Simulation summary

1. low-cristobalite SiO₂(101) (single-silanol coverage: 4.9 nm⁻²), band of the Si-O stretch of OH bonded to Si (mixed with the motion of the slab's own bonds; the higher in wavenumber of 2 such; one mode per cell) at the reacting site after the step O-HfCl3* + iPrOH → O-HfCl2(OiPr)* + HCl (earlier: HfCl4 binds at O-H and loses Cl as HCl), 1.6 nm² cell: DFT-PBEsol (remark: another conformer than in r2SCAN+rVV10; the product may have lower forms) d_avg of the bonds involved in the stretching mode 1.622 Å